First-principles data

Calculations on the scheelite-type AgReO<sub>4</sub>(114) surface with r2SCAN+rVV10 yield a surface energy of 0.47 J/m².